Computed values

Compound & Symmetry & Functional & Result \\
\hline
PdTiZr$_2$ & P4/mmm & DFT-r2SCAN & interband ε2 (0.5 eV) 88; interband ε2 (0.75 eV) 56; interband ε2 (1 eV) 44; interband ε2 (1.25 eV) 38; interband ε2 (1.5 eV) 33; interband ε2 (2 eV) 20 \\
Pt$_3$RuCa$_2$Ge$_4$ & P$\bar{4}$m2 & DFT-r2SCAN & interband ε2 (0.5 eV) 36; interband ε2 (0.75 eV) 48; interband ε2 (1 eV) 33; interband ε2 (1.25 eV) 29; interband ε2 (1.5 eV) 29; interband ε2 (2 eV) 19 \\
InAu$_5$Y$_4$ & P4/mmm & DFT-r2SCAN & interband ε2 (3 eV) 7.2; interband ε2 (5 eV) 7.1 \\
Ni12Cu2Si7 & P-6 & DFT-r2SCAN & interband ε2 (3 eV) 9.2; interband ε2 (5 eV) 10 \\
B2 AlRh & - & DFT-r2SCAN & interband ε2 (3 eV) 12; interband ε2 (5 eV) 4.9 \\
IrCoSrB$_2$ & I$\bar{4}$m2 & DFT-r2SCAN & interband ε2 (0.5 eV) 56; interband ε2 (0.75 eV) 25; interband ε2 (1 eV) 21; interband ε2 (1.25 eV) 14; interband ε2 (1.5 eV) 10; interband ε2 (2 eV) 14 \\
Pd$_2$ThGd & Amm2 & DFT-r2SCAN & interband ε2 (3 eV) 11; interband ε2 (5 eV) 9.9 \\
LaOs2B2 & Fddd & DFT-r2SCAN & interband ε2 (0.5 eV) 31; interband ε2 (0.75 eV) 26; interband ε2 (1 eV) 19; interband ε2 (1.25 eV) 20; interband ε2 (1.5 eV) 19; interband ε2 (2 eV) 23 \\
Pd$_3$La$_2$Si & Pmm2 & DFT-r2SCAN & interband ε2 (3 eV) 12; interband ε2 (5 eV) 7.1 \\
Ga$_4$Ag$_5$Mg$_2$ & Immm & DFT-r2SCAN & interband ε2 (3 eV) 11; interband ε2 (5 eV) 3.3 \\
ZrScSb$_2$ & I4$_1$/amd & r²SCAN+rVV10 & interband ε2 (0.5 eV) 33; interband ε2 (0.75 eV) 15; interband ε2 (1 eV) 11; interband ε2 (1.25 eV) 10; interband ε2 (1.5 eV) 11; interband ε2 (2 eV) 13 \\
Pa$_2$CH$_2$ & P$\bar{3}$m1 & DFT-r2SCAN & interband ε2 (3 eV) 12; interband ε2 (5 eV) 5.4 \\
Zn$_3$Pt$_2$Ca$_4$ & C2/m & DFT-r2SCAN & interband ε2 (3 eV) 4.7; interband ε2 (5 eV) 4.6 \\
Cu$_2$GdLiP$_2$ & P$\bar{3}$m1 & DFT-r2SCAN & interband ε2 (3 eV) 12; interband ε2 (5 eV) 9.4 \\
Sc4AuAl3 & P4/mmm & DFT-r2SCAN & interband ε2 (0.5 eV) 36; interband ε2 (0.75 eV) 40; interband ε2 (1 eV) 32; interband ε2 (1.25 eV) 27; interband ε2 (1.5 eV) 29; interband ε2 (2 eV) 21 \\
InVRu$_2$ & P4/mmm & DFT-r2SCAN & interband ε2 (0.5 eV) 16; interband ε2 (0.75 eV) 19; interband ε2 (1 eV) 30; interband ε2 (1.25 eV) 28; interband ε2 (1.5 eV) 33; interband ε2 (2 eV) 36 \\
Li8HgGa2 & R-3m & DFT-r2SCAN & interband ε2 (0.5 eV) 61; interband ε2 (0.75 eV) 46; interband ε2 (1 eV) 23; interband ε2 (1.25 eV) 17; interband ε2 (1.5 eV) 11; interband ε2 (2 eV) 3.8 \\
PtBaBr$_5$ & C2/c & r²SCAN+rVV10 & interband ε2 (0.5 eV) 0.06; interband ε2 (0.75 eV) 0.22; interband ε2 (1 eV) 0.42; interband ε2 (1.25 eV) 0.51; interband ε2 (1.5 eV) 0.57; interband ε2 (2 eV) 0.92 \\
Hf3Ir3GaGe2 & P-62m & DFT-r2SCAN & interband ε2 (0.5 eV) 9.2; interband ε2 (0.75 eV) 25; interband ε2 (1 eV) 16; interband ε2 (1.25 eV) 14; interband ε2 (1.5 eV) 19; interband ε2 (2 eV) 20 \\
NbMoGaC & P63mc & DFT-r2SCAN & interband ε2 (0.5 eV) 19; interband ε2 (0.75 eV) 21; interband ε2 (1 eV) 56; interband ε2 (1.25 eV) 38; interband ε2 (1.5 eV) 22; interband ε2 (2 eV) 14 \\
Ga$_3$RhScY$_2$Ge$_2$ & Amm2 & DFT-r2SCAN & interband ε2 (3 eV) 18; interband ε2 (5 eV) 8.9 \\
CuPd$_6$As & I4/mmm & DFT-r2SCAN & interband ε2 (3 eV) 12; interband ε2 (5 eV) 6.2 \\
MnMoLaSi$_2$ & I$\bar{4}$m2 & DFT-r2SCAN & interband ε2 (0.5 eV) 46; interband ε2 (0.75 eV) 27; interband ε2 (1 eV) 34; interband ε2 (1.25 eV) 26; interband ε2 (1.5 eV) 21; interband ε2 (2 eV) 20 \\
Ba2NiRhSn4 & Amm2 & DFT-r2SCAN & interband ε2 (0.5 eV) 42; interband ε2 (0.75 eV) 23; interband ε2 (1 eV) 18; interband ε2 (1.25 eV) 16; interband ε2 (1.5 eV) 12; interband ε2 (2 eV) 11 \\